Simulation summary

AlEt3 adsorbed on TiN(111), with a full layer of NH in the places of the next N, coverage 1.08 per nm², intact
functional: r²SCAN+rVV10
remark: an idealized termination
substrate deformation energy E_def,sub: 0.82 eV
E_def(adsorbate): 0.84 eV
interaction energy of the deformed adsorbate and surface: -2.81 eV
ΔEc,nl on adsorption (nonlocal dispersion term): -0.66 eV

thiophene adsorbed on amorphous HfO2 with 6.7 OH per nm², coverage 0.84 per nm², intact
functional: r²SCAN+rVV10
remark: one small patch, and a learned potential made the glass
substrate deformation energy E_def,sub: 0.04 eV
E_def(adsorbate): 0.01 eV
interaction energy of the deformed adsorbate and surface: -0.83 eV
ΔEc,nl on adsorption (nonlocal dispersion term): -0.44 eV